Calculations on W2GaC in P63/mmc with DFT (r2SCAN) yield a formation energy from the elements of 0.11 eV/atom.

With r²SCAN+rVV10, we obtain for InMgSc in P$\bar{6}$2m an elastic shear modulus of 45 GPa and a modulus of elasticity in tension of 110 GPa.